* Al₄GeO₈ in C2/m: MACE-MPA-0+D3(BJ) (machine-learned potential) bulk modulus B 172 GPa
* SiO2 in Ima2, N substituting for O (site 3 of 3), 12.5% N: PBEsol net magnetic moment of the simulation cell (spin only) 1 μ_B, largest on-site spin moment 0.501 μ_B
* ZrCo6Si5Ge in P6mm: RPBE theoretical band gap 0.00 eV
* hafnium titanium nitride HfTi₂N₃ in Immm, (001)-oriented surface, d_slab = 18.3 Å: SevenNet-l3i5 (machine-learned potential) surface energy per unit area 2.40 J/m^2
* Ga3P2As in Cm, (010) surface, 17.5 Å film: PBE0@PBE valence band maximum below the vacuum level 5.87 eV
* ZrTa2C3 in P-3m1, Sc substituting for Ta, 1 in 8: rSCAN D(E) averaged from about 0.4 eV below to about 0.4 eV above E_F 0.244 states/eV per atom
* HfPtSe₃Te in Pm, atomically thin sheet, thickness of 2 layers: PBEsol theoretical band gap 0.00 eV
* TiCoNi₂Al₂ intermetallic in Amm2: PBEsol D(E) averaged from about 0.2 eV below to about 0.2 eV above E_F 0.645 states/eV per atom
* GeSi₄C(112̄0) surface in P3m1, d_slab = 5.4 Å: PET-OMAD-S (machine-learned potential) surface energy per unit area 0.88 J/m^2
* strontium titanium trioxide in Amm2, v_Ti× defect, 30 atoms per supercell, pure elements as reference: PBE E_f 14.70 eV
* W3Ge2Si4 in Fmm2, (010) surface, 6.9 Å film: PBEsol D(E) averaged from about 0.2 eV below to about 0.2 eV above E_F 0.689 states/eV per atom
* CoAl6 in Immm, (010) surface, 9.4 Å film: r²SCAN workfunction 4.47 eV